Calculated properties

1. CuHfO5V (P-3m1, no. 164): DFT-r2SCAN total magnetic moment per atom 0.00 Bohr magnetons per atom
2. FeGa (Pm-3m): DFT-PBEsol bulk modulus B 200 GPa
3. LaIn2 (Imma): DFT-r2SCAN total magnetic moment per atom 0.13 Bohr magnetons per atom
4. Fe3Ge4Ni24Sb (Pm-3m, no. 221): DFT-r2SCAN mean atomic volume 11.2 A^3/atom
5. Al3Ge2Sr (C2/m, no. 12): DFT-r2SCAN total magnetic moment per atom 0.00 Bohr magnetons per atom
6. Sc2Pt3Si2 (Pbam): r2SCAN, from the Fermi surface direction-averaged plasma frequency 1.88 eV
7. CdGeN2 (I-42d, no. 122): r2SCAN+rVV10 total magnetic moment per atom 0.00 Bohr magnetons per atom
8. Ni4SbAs3 (Pmmn): DFT-PBEsol mean atomic volume 14.6 A^3/atom
9. As2Be2Mn2Te10Zn9 (P4_2/nmc, no. 137): DFT-HSE06 computed direct gap Eg^dir 1.84 eV, computed SOC-corrected band gap 1.56 eV
10. MgMoN6W2 (R3m, no. 160): DFT-r2SCAN bulk modulus B 319 GPa
11. B2Mg5 (R-3m, no. 166): DFT-r2SCAN ΔHf 0.14 eV atom⁻¹
12. I3V (P4_2/m, no. 84): r2SCAN+U+rVV10 energy by which the lowest altermagnetic ordering is favored over its best non-AM competitor -1.7 meV per magnetic atom